Calculated properties

NaAgGaBO4 (I-4) was studied in HSE03, where its energy relative to the composition-weighted average of Ag2GaBO4 and Na2GaBO4 in their I-4 forms equals -3.999 meV/atom.